Calculated properties

1. Ti5Ag3Ga2 (P3m1): r²SCAN average DOS within approximately ±0.2 eV of the Fermi level 0.581 states/eV per atom, spin polarization near the Fermi level -5.15 %, largest single-site spin moment (m_max) 0.595 μ_B
2. Pr2Hf2O5S2 (I4/mmm, No. 139): HSE largest single-site spin moment (m_max) 1.902 μ_B
3. B5N3As2 (Cm, No. 8): GGA-PBEsol volume 8.6 A^3/atom
4. C34H28N4 (C2/m, No. 12), pressurized to 3 GPa: HSE06+D3(BJ) theoretical E_g 1.63 eV
5. Zr4Cr2IrRh (P4/mmm, No. 123): OFR2 magnetization M 0.22 μB/atom
6. In2PbMgCl6 (R-3): r²SCAN theoretical minimum direct band gap 3.135 eV
7. Te3As4 (R-3m, No. 166), +3% [0001] uniaxial strain: rev-vdW-DF2 (remark: doubtful: the k-mesh, or the interpolation on it, may be too coarse) average DOS within approximately ±0.4 eV of the Fermi level 0.216 states/eV per atom
8. LaNiAs2 (P4/nmm), -1% biaxial strain in the (001) plane: SCAN+rVV10 theoretical E_g 0.00 eV
9. SnW2O8 (P-3m1, No. 164): HSE06+D3(BJ) theoretical E_g 5.67 eV
10. BaSrSn2Cl12 (R-3m, No. 166): r²SCAN orientationally averaged effective hole mass (harmonic average) 2.832 mₑ
11. Ag2MgSiTe4 (I-4): HSE theoretical E_g 1.80 eV
12. TaW3S7Te (P3m1, No. 156), +3% [11-20] uniaxial strain: rev-vdW-DF2 theoretical E_g 0.00 eV
13. RuCo3Rh (R3m, No. 160): GGA-PBEsol magnetization M 0.95 μB/atom
14. AlMoIrRh (Pmmm, No. 47): GGA-PBEsol speed of sound (shear waves, polycrystal) 2.253 km s⁻¹, Debye temperature (elastic) 312.8 K
15. Zr3Ni4Sb2As2 (I-42m, No. 121): B1WC theoretical E_g 1.03 eV
16. Ga3AlPAs3 (Pmm2, No. 25), +3% [100] uniaxial strain: GFN1-xTB (tight binding) volume 23.4 A^3/atom
17. Sr2CoTaO6 (Fm-3m, No. 225): HSE theoretical E_g 3.75 eV
18. CsY2F7 (Cmmm, No. 65): r²SCAN orientationally averaged effective hole mass (harmonic average) 2.894 mₑ
19. CsGdSe2 (P63/mmc, No. 194), with the lattice vectors of CsGdS2: HSE magnetization M 1.75 μB/atom
20. BaSnF6 (Fm-3m), -1.6% biaxial strain in the (111) plane: HSE theoretical minimum direct band gap 8.155 eV, strain energy per atom 1.152 meV/atom, average in-plane stress (tensile positive) -0.403 GPa
21. wurtzite-stannite Ag2HgSnSe4, +1% [010] uniaxial strain: HSE theoretical minimum direct band gap 0.461 eV
22. YLiGa (C2/m, No. 12): r²SCAN Debye temperature (elastic) 286.9 K
23. HfTiIn4Al6 (I-42m, No. 121): HSE volume 19.8 A^3/atom
24. NaScBi2O6 (R3, No. 146): WC orientationally averaged effective hole mass (harmonic average) 1.376 mₑ